{"compound": "a free-standing (210) film of 14 cation layers cut from rock salt (Fm-3m) MgO", "system": "bare", "method": "r2SCAN+rVV10", "remark": "not checked against measurements", "in-plane surface stress τ in the direction of the 4.19 Å cell vector (positive in tension) [N/m]": 4.89, "surface stress perpendicular to the 4.19 Å cell edge (tensile positive) [N/m]": -1.80, "magnitude of the shear component of the surface stress along the 4.19 Å axis [N/m]": 0.00}